With r2SCAN, we obtain for VWGeSi3 (space group #99) a unit cell dimension a of 3.198 Å, a unit-cell parameter c of 7.877 Å, a volumetric mass density of 8.075 g cm⁻³, a mean distance to the closest neighbouring atom of 2.541 Å and a minimum nearest-neighbour distance of 2.465 Å.
Calculations on V4FeGe3 (space group #140) with r2SCAN yield a unit cell dimension a of 9.490 Å, a unit-cell parameter c of 4.774 Å, a volumetric mass density of 7.377 g cm⁻³, a mean distance to the closest neighbouring atom of 2.478 Å and a minimum nearest-neighbour distance of 2.387 Å.